{"compound": "HCOO adsorbed on Ru(0001) precovered with 2.9 CH2CHCH2 per nm²", "system": "1.02 nm² cell", "method": "rev-vdW-DF2", "nearest-neighbour O_ads–Ru_surf distance [angstrom]": 2.15, "length of the O–C bond in the adsorbed state [angstrom]": 1.27, "length of the C–H bond in the adsorbed state [angstrom]": 1.11}